Compound, Symmetry, Method, Remark, Mixing energy relative to YB₂ and YC₂ in the P6/mmm structure [meV atom⁻¹]
Y₂BC₃, Imm2, RPA@r2SCAN, doubtful: the cell and its end members may not have kept one structure, 225.9
YBC, P-6m2, DFT (PBEsol), doubtful: the cell and its end members may not have kept one structure, -135.0